Simulation summary

When orthorhombic BaLaBi (Imm2) is calculated with GGA-PBE, the density of electronic states g(E) within roughly 0.2 eV on either side of the Fermi level is 1.429 states/eV per atom.
We ran GGA-PBEsol on the (010) surface of HfMoP2 (Imm2) (8.6 Å film) and found that its E$_{vac}$ − E$_F$ is 4.57 eV.